InAlP₂ (P4̄m2, tetragonal), Ni_Al by DD-RSH-CAM -> nearest-neighbor Ni-P distance (charge state 0) 2.41 angstrom, off-center displacement of Ni (charge state 0) 0.09 angstrom, nearest-neighbor Ni-P distance (charge state -1) 2.41 angstrom, off-center displacement of Ni (charge state -1) 0.11 angstrom